WC run on K₃Rb₂Cl₅ (C2/m, no. 12), under biaxial strain of +2.4% in the (010) plane, other dimensions fixed finished: hole mass (harmonic mean over directions) = 1.380 m_e, energy relative to the unstrained cell = 5.125 meV/atom, mean in-plane stress, positive in tension = 1.184 GPa